beta-Ga2O3 (C2/m), Ca on Ga's site next to Cl on O's site, charge +1, spin 1/2, on the O site with 3 Ga at a mean 1.91 Å and the Ga site with 6 O at a mean 2.00 Å, about C1 symmetry, nucleus: Ga with 4 O at 1.81 to 1.91 Å, 1.91 Å from the atom with the most spin | DD-PBE0 on HSE06 geometries (remark: the isotropic part lacks core polarization) | ⁶⁹Ga isotropic hyperfine coupling -79.8 MHz | dipolar hyperfine coupling T(⁶⁹Ga) (A∥ = A_iso + 2T) 2.22 MHz
zinc-blende GaAs (F-43m), N on As's site next to Se on As's site, charge 0, spin 1/2, about Cs symmetry, nucleus: Ga with 4 As at 2.45 to 2.47 Å, 7.61 Å from the atom with the most spin, mean of 2 alike | PBEsol on HSE06 geometries (remark: this charge is never the stable one; the cell is far too small for this state; rough, as it's sensitive to the k-mesh; the isotropic part lacks core polarization) | ⁶⁹Ga isotropic hyperfine coupling 143 MHz | dipolar hyperfine coupling T(⁶⁹Ga) (A∥ = A_iso + 2T) 1.85 MHz
hexagonal GaN, Ca–Sn complex (Ca_{Ga}–Sn_{Ga}), charge +1, spin 1/2, about C1 symmetry, nucleus: Ga with 4 N at 1.92 to 1.95 Å, 1.95 Å from the atom with the most spin | DD-PBE0 on HSE06 geometries (remark: the isotropic part lacks core polarization) | ⁶⁹Ga isotropic hyperfine coupling -92.7 MHz | dipolar hyperfine coupling T(⁶⁹Ga) (A∥ = A_iso + 2T) 1.68 MHz
zinc-blende GaP, O–H complex (O_{P}–H_{i}), charge +1, spin 1/2, about Cs symmetry, nucleus: Ga with 4 P at 2.36 Å, 3.74 Å from the atom with the most spin | r2SCAN on HSE06 geometries (remark: this charge is never the stable one; the isotropic part lacks core polarization; in a test radical the isotropic part was over 25% off the all-electron value) | ⁶⁹Ga isotropic hyperfine coupling 78.7 MHz | dipolar hyperfine coupling T(⁶⁹Ga) (A∥ = A_iso + 2T) 5.19 MHz